Calculated properties

| Crystal | Symmetry | Method | Result |
|---|---|---|---|
| Hf11Ga10 | I4/mmm | r²SCAN | Bader partial charge averaged over Hf sites 1.24 e; Bader partial charge averaged over Ga sites -1.37 e |
| Y3RhPt2InSn2 | Amm2 | r²SCAN | Bader partial charge averaged over Y sites 1.74 e; Bader partial charge averaged over Rh sites -1.24 e; Bader partial charge averaged over Pt sites -1.86 e; Bader partial charge averaged over In sites -0.05 e; Bader partial charge averaged over Sn sites -0.10 e |
| CsAuI<sub>2</sub>Cl | I4/mmm | r2SCAN+rVV10 | Bader partial charge averaged over Cs sites 0.85 e; Bader partial charge averaged over Au sites 0.24 e; Bader partial charge averaged over I sites -0.27 e; Bader partial charge averaged over Cl sites -0.55 e |
| intermetallic TiPd<sub>2</sub>Pt | Cmcm | r²SCAN | Bader partial charge averaged over Ti sites 1.63 e; Bader partial charge averaged over Pd sites -0.39 e; Bader partial charge averaged over Pt sites -0.85 e |